DFT results

transition-state theory on r2SCAN+rVV10 gives a single Au adatom at a B step (with a triangular microfacet) of Ir(111) (remark: this method missed its lab check on barriers; the program warned about an electronic state; only a scale, as the barrier is under 3 kT) a rate per path of hopping on the terrace (400 °C) of 6.3e+10 s⁻¹.
transition-state theory on PBEsol with r2SCAN+rVV10's prefactor predicts that a single platinum adatom at an A-type step, with its square microfacet, on Ag(111) (remark: the same calculation in r2SCAN+rVV10 missed its lab check on barriers; the adatom is metastable, as it's lower once it enters or rearranges the surface) has a rate per path of hopping on the terrace (25 °C) of 4.9e+10 s⁻¹.